Formula	Symmetry	Case	Functional	Remark	Ω_rel at q = 0 [Å3]	Strain derivative of the formation energy in charge state 0 under tensile biaxial strain in the (001) plane [meV/%]	dE_f/dε (uniaxial stress ∥ [100], tensile ε > 0, q = 0) [meV/%]
hafnia (HfO2)	Pca21, #29	(Si_Hf–Ti_Hf) defect complex, charge-state-specific ground-state geometry	DFT-HSE06	not checked against measurements	-5.1	-9	-110